Simulation summary

tetragonal Ti₂Ni₂GaSb (space group I4̄2d, #122) | DFT-r2SCAN | computed least direct gap 0.63 eV | computed band gap with spin-orbit coupling 0.62 eV